{"compound": "gas-phase dissociation SnH3Ph → SnH3 + Ph", "method": "CCSD(T)//ωB97X-D3(BJ)", "remark": "not checked against measurements", "bond dissociation energy at 0 K [eV]": 3.37}
{"compound": "regular Al-O bond near the interface of Al2O3 on Al0.25Ga0.75N(0001)", "system": "1.6 Å into the amorphous Al2O3 from interface 1, the Ga face, (0001), of Al0.25Ga0.75N against Al2O3, total charge 0, reaction: among the atoms of Al-O + HF, a step that breaks O-Al, Al-F, O-H and Al-F and forms O-H, O-Al, Al-F and Al-F", "method": "RPBE", "remark": "one path at one site in one model; a more direct path may be much lower; not checked against measurements", "energy of the transition state relative to the neutral site alone and HF in the gas [eV]": 2.34}
{"compound": "gas-phase dissociative electron attachment e⁻ + ZrCl3(OPh) → ZrCl2(OPh) + Cl⁻", "method": "PBE0-D3(BJ)//ωB97X-D3(BJ)", "remark": "not checked against measurements", "thermochemical threshold energy at 0 K [eV]": 1.42}
{"compound": "diamond-cubic Ge", "space_group": "Fd-3m, cubic", "system": "vacancy-Bi pair (VGe–BiGe), net spin moment: 2 μB for charge -1, 1 μB for charge -2", "method": "DD-r²SCAN", "remark": "the spin is unsure; depends on the cell's size", "transition level above valence band (-1/-2) [eV]": 0.35, "transition level below conduction band (-1/-2) [eV]": 0.35}